DFT results

titanium silicide Ti5Si3 (P6_3/mcm, no. 193), In impurity, chemical-potential range limited by precipitation of the pure elements or by vacancies forming spontaneously, without other compounds as competing phases by optB86b-vdW on r2SCAN geometries (remark: the same calculation in r2SCAN missed its lab check; this route is in doubt) -> Ti-rich equilibrium activation enthalpy of diffusion via V_Ti, with its most stable site as the zero of energy 6.81 eV, activation energy for Ti-vacancy-mediated diffusion at equilibrium under Si-rich conditions, referenced to the most stable site 3.93 eV
Ti2N (P42/mnm), dissolved In, rich limits set by the pure elements or spontaneous vacancies, ignoring other compounds by optB86b-vdW on r2SCAN geometries (remark: the same calculation in r2SCAN missed its lab check; this route is in doubt) -> Ti-rich equilibrium activation enthalpy of diffusion via V_Ti, with its most stable site as the zero of energy 5.10 eV, activation energy for Ti-vacancy-mediated diffusion at equilibrium under N-rich conditions, referenced to the most stable site 2.93 eV